At the DFT (PBEsol) level, a (100)-oriented CaGa2Al2 surface in P4/nmm (6.4 Å film) shows an electronic density of states near the Fermi level (within about 0.2 eV) of 0.503 states/eV per atom.

At the PBEsol+SOC level, a slab model of the (11-20) surface of LaIrAs2 (about 10 Å thick (on the ordered crystal's own axes)) shows a vacuum work function of 3.83 eV.

According to HSE06 hybrid DFT, a (101)-oriented SrSc2In3 surface in P4/mmm (10.4 Å film) has a calculated band gap of 0.00 eV.

According to WC, a (010)-oriented CrZrTaC3 surface in Imm2 (8.9 Å film) has a vacuum work function of 3.87 eV.

At the vdW-DF-C09 level, a (100)-oriented V3Ru5 surface in Pbam (10.4 Å film) shows an electronic density of states near the Fermi level (within about 0.2 eV) of 0.776 states/eV per atom.

At the r2SCAN meta-GGA level, a (110)-oriented Sc5Ag4Zn surface in P4/mmm (9.5 Å film) shows an electronic density of states near the Fermi level (within about 0.2 eV) of 0.968 states/eV per atom.

At the DFT (PBEsol) level, the (010) surface of AgSn2As3 in Cc (19.2 Å film) shows an average nearest-neighbor distance of 2.550 Å, a film thickness measured between the outermost atomic centers of 17.43 Å and a shortest interatomic distance of 2.510 Å.

According to optB88-vdW, TaCoAl2 in P4/mmm has an electronic density of states near the Fermi level (within about 0.4 eV) of 0.453 states/eV per atom.

At the DFT (PBEsol) level, Mn2Fe3Pt2Ni3 in P4mm (remark: not the ground state) shows a volume per atom of 11.9 Å3/atom.

According to DFT (PBEsol), WMo2Co2 in I4mm has a unit-cell parameter a of 3.095 Å, a c lattice constant of 13.95 Å, a D_calc of 12.27 g/cm³, an average nearest-neighbor distance of 2.560 Å and a shortest interatomic distance of 2.525 Å.

At the MVS level, Mn substituting for Ni (site 1 of 2) in α-NiMoO4 in C2/m (1 in 4) shows a total spin magnetic moment of the cell of 11 μ_B and a largest atomic spin magnetic moment of 4.368 μ_B.

At the HSE06 hybrid DFT level, a neutral Bi interstitial in Na3Ba3SbBi2 in P31m (27-atom cell, from the pure elements) (remark: doubtful: it includes the strain energy of another functional's geometry) shows a defect formation enthalpy ΔH_f of 1.61 eV.

At the r2SCAN meta-GGA level, the V(Sn)[0] defect in Zr2Sn in I4/mcm (24-atom cell) shows an average nearest-neighbor outward relaxation at the defect site of -0.046 Å and a max. displacement of host atoms of 0.113 Å.

At the MACE-MPA-0 (machine-learned potential) level, Ge3Si2C in I-4m2 shows a volume per atom of 17.8 Å3/atom.

According to WC, the O(P) defect in BaCu2P4 in Fddd (1 in 24) (remark: doubtful: it includes the strain energy of another functional's geometry) has a substitutional energy of -1.18 eV.

According to PET-OMAD-S (machine-learned potential), the (100) surface of Pt5Cu2Ga in Pbam (13.4 Å film) has a surface energy σ of 2.01 J m⁻².

According to GLLB-SC, ordered Sn0.25Si0.75Se2 in C2 (remark: doubtful) has an average electron effective mass of 0.46 mₑ.

According to r2SCAN meta-GGA, the Ti(Ag) defect in L1₂-ordered Pt3Ag (1 in 8) has a substitutional energy of -4.02 eV.

According to PET-MAD-S 1.6+D3(BJ) (machine-learned potential), a (110)-oriented ordered Cs0.8K0.2Au surface in P4/mmm (5.9 Å film) has a surface energy σ of 0.30 J m⁻².

At the HSE06 hybrid DFT level, the V(N)[0] defect in NiN2S2 in C2/m (35-atom cell) shows a calculated energy separation between the highest filled and lowest empty states of 0.000 eV.

At the HSE06 hybrid DFT level, LaYSi2 in Amm2 shows an enthalpy of formation of -0.84 eV/atom.

According to DFT (PBEsol), ordered Ag2BiSbTe0.5Se3.5 in P2/m (far pair) has an E_int of the pair (< 0 for attraction) of 0.034 eV.

According to HSE06 hybrid DFT, a (001) slab of calcium nitride fluoride (Ca2NF) in Fd-3m (7.4 Å film) has a valence band maximum below the vacuum level of 3.38 eV.

According to r2SCAN meta-GGA, Sc substituting for Sb in rhombohedral Sb in R-3m (6.25% Sc) has a unit-cell parameter a of 4.321 Å, a c lattice constant of 11.31 Å, a mean distance between the dopant and its 6 nearest neighbours of 3.040 Å and a relative variation of the volume per atom of -3.527 %.

According to PET-OMAD-S (machine-learned potential), Ga2AlNP2 in P3m1 has a bulk modulus B_0 of 96 GPa.

According to MACE-MPA-0 (machine-learned potential), CoPt2Cu2 in R3m has an enthalpy of formation of -0.06 eV/atom.

According to MS1, a (001)-oriented BaAgVTe3 surface in P21/m (9.5 Å film) has a net magnetic moment μ of 0.33 μ_B/atom.

According to HISS, the Cu(Al)[0] defect (site 3 of 4) in CuAl7 in P4/mmm (32-atom cell) has an electronic density of states near the Fermi level (within about 0.4 eV) of 0.308 states/eV per atom.

At the PBEsol+DMFT level, the Ta(Pt) defect (site 1 of 2) in VPt3S8 in P-3m1 (1 in 9) shows a maximum PM-phase persistent d-shell moment of 1.136 μ_B and a largest instantaneous d-shell moment m_inst of 2.025 μ_B.

According to r2SCAN meta-GGA, Cl substituting for Se (next to 3 Ta) in a sheet of TaMoSe4 (1 in 24) has a unit-cell parameter a of 3.383 Å, a unit cell dimension b of 11.71 Å, a thickness t measured between outermost atomic centres of 3.418 Å, a mean distance between the dopant and its 3 nearest neighbours of 2.596 Å and a relative change in area per atom of -0.724 %.

According to r²SCAN+SOC, the V(Hf)[0] defect (site 1 of 3) in YHf5N6 in C2/m (36-atom cell, from the pure elements) (remark: doubtful: it includes the strain energy of another functional's geometry) has a defect formation enthalpy ΔH_f of 1.63 eV.

According to DFT (PBEsol), the V(Cu)[0] defect in ZrCu4Zn in F-43m (24-atom cell) has an electronic density of states near the Fermi level (within about 0.4 eV) of 0.418 states/eV per atom.